Simulation summary

Formula, Symmetry, System, Functional, Result
Ba1 Ir4 La8, #2, -, DFT-PBEsol, density of states within about 0.4 eV of the Fermi energy 0.901 states/eV per atom
Fe2 La1 O12 Sr3 Ta2, #1, "fluorine atom occupying an oxygen lattice site (F_O) (site 3 of 12), doped with 8.33% fluorine", r2SCAN+rVV10, density of states within about 0.4 eV of the Fermi energy 0.066 states/eV per atom; spin polarisation in the vicinity of the Fermi level -100 %; total spin magnetic moment of the cell 8 μB; max. atomic spin moment m_s 3.557 μB